## amorphous InGaZnO4 of low density (5.24 g/cm³), O atom (bonded to 1 In and 2 Ga; 2.78 Å from the defect) at interstitial H (charge +1; as a hydroxyl; nearest metals Ga at 2.3 Å, Zn at 2.5 Å, In at 2.6 Å, Ga at 2.8 Å and Zn at 3.4 Å)
HSE06 on r2SCAN geometries results
remark: such values missed their lab check; a learned potential made the glass; includes a lasting rearrangement of the glass
C_Q(¹⁷O): 5.89 MHz

## MgO (magnesium monoxide) in Fm-3m, No. 225, oxygen-site carbon (C_O), charge +3, spin 1/2, about Cs symmetry, nucleus: Mg with 5 O at 1.96 to 2.15 Å and 1 C at 2.19 Å, 2.19 Å from the atom with the most spin, mean of 2 alike
PBEsol on HSE06 geometries results
remark: this charge is never the stable one
net unpaired spin inside the atomic Voronoi polyhedron: 0.014 electrons

## Si3N4 on GaN(1-100), Si atom (bonded to 4 N at 1.69 to 1.77 Å; 5.4 Å into the amorphous Si3N4 from the interface) in a stack
PBEsol ΔSCF on HSE06 geometries results
remark: atoms' shifts narrowly missed their lab check; one small model of the interface; the frozen core made Si's shifts 12% too large in test molecules
Si 2p core-level shift with respect to the mean binding energy in the a-Si3N4 interior: 0.02 eV
Si 2p binding energy shift without final-state screening, measured from the average line inside the amorphous Si3N4: -0.03 eV
final-state term of ΔE_B(Si 2p) relative to the mean line inside the a-Si3N4: 0.05 eV

## reaction of [SiH2(OH)(BH3)]⁻ with CH3C(O)OOH in water to give [SiH2(OH)(OBH3)]⁻ and CH3COOH, in pure water, 1 M undissociated molecules, continuum solvation only
PBE0-D3(BJ)/SMD//B3LYP-D4 results
remark: checked against only a few measurements
Gibbs free energy of reaction at 25 °C: -458.5 kJ/mol

## adsorbed BBB on Al-terminated RuAl(100)
rev-vdW-DF2 results
remark: this method missed its lab check
formation energy with BH3(g) and H2(g) as reference states: -1.17 eV

## gas-phase reaction BiMe2I → BiMe2 + I
ωB97M(2)//PBE0-D3(BJ) results
remark: not checked against measurements
bond-breaking enthalpy at 298 K: 223.1 kJ/mol

## gaseous Ru(dmpd)2, name: bis(2,4-dimethylpentadienyl)ruthenium
binary-encounter-Bethe (BEB) theory on Hartree-Fock orbitals with an ωB97M-V threshold results
remark: not checked against measurements; Hartree-Fock's electronic state may differ from DFT's
total ionization cross section at an incident electron energy of 8 eV: 0.283 Å²
total ionization cross section at an incident electron energy of 10 eV: 1.26 Å²
total ionization cross section at an incident electron energy of 12 eV: 3.14 Å²
total ionization cross section at an incident electron energy of 15 eV: 6.65 Å²
total ionization cross section at an incident electron energy of 20 eV: 14.8 Å²
total ionization cross section at an incident electron energy of 30 eV: 27.1 Å²

## amorphous-phase GeO2, reaction Ge-O + HF → Ge-F + H-O of one molecule with one Ge-O bond, one typical bond, r = 1.75 Å, θ(Ge–O–Ge) = 132°, nearest neighbors of attacked Ge: 4 O, of leaving O: 2 Ge
transition-state theory on r2SCAN+rVV10 results
remark: not checked against measurements; a learned potential made the glass; other bonds change too; rough, as the saddle's unstable mode wasn't resolved; the attacked bond doesn't fully break; no tunnelling or back reaction
log₁₀ A (pre-exponential factor A in s⁻¹, with zero-point correction, 25 °C): 12.3
log10 of the first-order rate constant in s⁻¹ at 400 °C for a molecule adjacent to the bond: 6.0
log10 of the number of reactions per bond per second at 400 °C when equilibrated with the gas at 1 bar: 2.2
log₁₀ A (pre-exponential factor A in s⁻¹, with zero-point correction, 400 °C): 11.5
log10 of the first-order rate constant in s⁻¹ at 900 °C for a molecule adjacent to the bond: 8.1
log10 of the number of reactions per bond per second at 900 °C when equilibrated with the gas at 1 bar: 3.4